Calculated properties

Zn monomer on Al(110) by r2SCAN+rVV10 → distance to the nearest Al atom (at its lowest site) 2.61 Å, height above the clean surface's outermost atom (at its lowest site) 1.24 Å, Bader charge (at its lowest site) -0.81 e, magnitude of its Hirshfeld spin moment (at its lowest site) 0.00 μB